DFT results

compound	space group	functional	remark	E − E(Cmce) [meV/atom]
carbon diselenide	#194	PET-OMat-S (machine-learned potential)	doubtful: it includes the strain energy of another functional's geometry	915.3